Computed values

Formula & Case & Theory & Remark & Result \\
\hline
clean (111) surface of iridium & F atom (in F3S; bonded to S; one of 3 alike) of reacted SF4 (split into F3S (on Ir) and F (on Ir)), areal coverage of 0.98 per square nanometer & RPBE ΔSCF on r2SCAN+rVV10 geometries & not checked against measurements; other products may be lower & ΔE_B(F 1s) + Φ(adsorbate-free surface), relative to the average over 4 F bonded to S in gaseous SF4 -4.23 eV \\
rutile SnO2 & substitutional Os impurity at the Sn site (Os_{Sn}), ground-state configuration in each charge state & DFT-HSE06 & not checked against measurements & lowest diagonal component of the elastic dipole tensor in its principal axes, for charge state +2 and a Fermi level at the valence band edge (positive if it swells the crystal) -7.8 eV; middle of the three eigenvalues of the elastic dipole P, charge state q = +2, Fermi level pinned at the VBM, P > 0 for expansion -7.6 eV; highest principal component of the elastic dipole tensor, P_max (charge state +2, Fermi level at the valence band maximum, positive for expansion of the host) -1.3 eV \\